Within LAK on r2SCAN geometries, an In atom (bonded to 5 O; 3.42 Å from the defect) at interstitial H (charge +1; as a hydroxyl; nearest metals Zn at 2.4 Å, Zn at 2.5 Å, In at 2.6 Å, In at 2.8 Å and Ga at 3.3 Å) in InGaZnO₄ (amorphous, quench rate = 3 K/ps) (remark: such values missed their lab check, which had only other elements; a learned potential made the glass) is found to have a ¹¹⁵In quadrupole coupling C_Q (eQV_zz/h) of -186 MHz.